HSE06 gives a neutral F vacancy (1-fold site) in Pb7F12Cl2 [P-6] (42-atom cell) (remark: doubtful: the result may have an error that comes from the set-up or the analysis) an average outward displacement of the defect's nearest neighbors of -0.259 angstrom.
SCAN+rVV10 gives Mg$_{2}$ZnSnSe$_{4}$ [#121] (remark: doubtful: the cell and its end members may not have kept one structure) an enthalpy of mixing ΔH$_{mix}$ from the I-42m end members Zn$_{3}$SnSe$_{4}$ and Mg$_{3}$SnSe$_{4}$ of -6.565 meV/atom.
vdW-DF-cx gives a (110)-oriented surface of HfTe$_{4}$ [#124] (film thickness 18.4 Å) a WF of 4.55 eV.
LAK gives a germanium-for-gallium substitution in GaAl$_{3}$Sb$_{4}$ [#156] (substitution level 1/4) (remark: doubtful: it includes the strain energy of another functional's geometry) a substitution energy of 1.28 eV.
r2SCAN+SOC gives the (100) surface of MgLaSn [P4/nmm] (9.2 Å film) a WF of 3.41 eV.
HISS predicts that the (110) surface of Sr3Mg2 [P4/mmm] (11.8 Å film) has a theoretical bandgap energy of 0.00 eV.
PBEsol gives Sr$_{2}$Ca$_{2}$Bi$_{2}$S [#139] (remark: without LO-TO splitting) a highest Γ-point phonon frequency of 395 cm⁻¹.
PBEsol predicts that a neutral vacancy on the gold sublattice in Sr$_{2}$PtAuN [#123] (30-site supercell) has a density of states N(E) averaged over approximately E$_{F}$ ± 0.4 eV of 0.439 states/eV per atom.
AM05 predicts that N substituting for O (next to 1 Mn and 2 Ti) in TiMnO4 [P21/c] (1 in 24) has a net spin magnetization integrated over the cell of 1 μ_B and a max. atomic spin moment m$_{s}$ of 2.549 μ_B.
HSEsol predicts that Ge$_{2}$As$_{2}$Te$_{5}$ [#164] has a theoretical largest E$_{g}$ near the Fermi energy of 0.487 eV and a theoretical energy separation between the highest filled and lowest empty states of 0.487 eV.
r2SCAN gives LiCa$_{2}$Y$_{3}$S$_{6}$ [#12] a formation energy of -2.31 eV/atom.
PET-OMat-S (machine-learned potential) predicts that MgZn$_{3}$S$_{2}$Se$_{2}$ [#6] has an average volume per atom of 22.6 Å3/atom.
PBEsol gives an arsenic-for-silicon substitution (5-fold site) in La$_{2}$ScPd$_{4}$Si$_{3}$ [#21] (substitution level 1/9) a substitution energy of -0.18 eV.
PBEsol predicts that a (001)-oriented surface of ScBiO$_{4}$ [#13] (film thickness 8.0 Å) has an E$_{vac}$ − E$_{VBM}$ of 6.91 eV.
r2SCAN gives a neutral vacancy on the niobium sublattice (site 1 of 3) in LiNb$_{4}$O$_{6}$ [#47] (33-site supercell) a density of states N(E) averaged over approximately E$_{F}$ ± 0.4 eV of 0.252 states/eV per atom.
HISS gives Zr$_{3}$GeN$_{2}$ [#194] a density of states N(E) averaged over approximately E$_{F}$ ± 0.4 eV of 0.271 states/eV per atom.
PBEsol+DMFT predicts that a cobalt-for-copper substitution (site 2 of 2) in Y$_{2}$Cu$_{2}$Te [#187] (substitution level 1/12) has a maximum long-time d-shell magnetic moment in the paramagnetic phase of 0.204 μ_B and a largest instantaneous d-shell magnetic moment of 1.451 μ_B.
HSE06 predicts that a silicon-for-rhodium substitution in RhSn$_{2}$ [#140] (substitution level 1/8) has a density of states N(E) averaged over approximately E$_{F}$ ± 0.4 eV of 0.338 states/eV per atom.
PET-MAD-S 1.6 (machine-learned potential) predicts that Zr$_{2}$TaGe$_{6}$ [#21] has a bulk modulus B of 114 GPa.
PBEsol predicts that an antimony-for-sulfur substitution in Na$_{2}$CoS$_{2}$ [#72] (substitution level 1/12) has a substitution energy of 1.75 eV.
PBEsol predicts that an yttrium-for-scandium substitution in a sheet of scandium(III) selenide (substitution level 1/14) has an E$_{vac}$ − E$_{VBM}$ of 6.25 eV.
PBEsol predicts that Fe$_{2}$Co$_{5}$Pd$_{5}$ [#12] has a density of states N(E) averaged over approximately E$_{F}$ ± 0.4 eV of 0.960 states/eV per atom, an electron spin polarization in an energy window around E$_{F}$ of -64.79 % and a max. atomic spin moment m$_{s}$ of 2.961 μ_B.
PBEsol gives K$_{2}$HfHF$_{5}$ [#38] a static relative permittivity of 7.8.
MACE-MPA-0 (machine-learned potential) predicts that MnCdAl$_{4}$O$_{8}$ [#216] has a bulk modulus B of 175 GPa.
HSE06 gives MgZn$_{6}$O$_{7}$ [#119] a theoretical largest E$_{g}$ near the Fermi energy of 2.667 eV and a theoretical energy separation between the highest filled and lowest empty states of 2.667 eV.
HSE06 predicts that the (10-10) surface of TiTaAl [P63/mmc] (7.9 Å film) (remark: doubtful: it includes the strain energy of another functional's geometry) has a surface energy per unit area of 2.66 J/m².
HISS predicts that Pt4S4Se3Te [Pm] has a density of states N(E) averaged over approximately E$_{F}$ ± 0.4 eV of 0.048 states/eV per atom.
r2SCAN gives a neutral vacancy on the niobium sublattice in a sheet of InNbO$_{3}$ (30-site supercell) a net spin magnetization integrated over the cell of 1 μ_B.
r2SCAN+D3(BJ)-ATM predicts that a 2D slab of Ga$_{4}$SeS$_{3}$ [#12] (layer number N = 1) has a formation energy of -0.75 eV/atom.
evGW0@r2SCAN predicts that CsNaTiO$_{3}$ [#63] has a theoretical largest E$_{g}$ near the Fermi energy of 6.450 eV and a theoretical energy separation between the highest filled and lowest empty states of 6.450 eV.
r2SCAN-L predicts that TiNbWAl$_{5}$ [#123] has a density of states N(E) averaged over approximately E$_{F}$ ± 0.4 eV of 0.551 states/eV per atom.
WC gives the (010) surface of RhCo4Pt3 [C2/m] (6.6 Å film) a net spin moment of 1.20 μB/atom.